We ran G₀W₀@r2SCAN (with r2SCAN's spin-orbit coupling added) on monoclinic bismuth niobate (BiNbO<sub>4</sub>) in C2/c, No. 15 and found that its theoretical min. direct gap (G0W0, incl. SOC) is 3.75 eV and its theoretical difference between the direct and fundamental band gaps (G0W0+SOC) is 0.08 eV.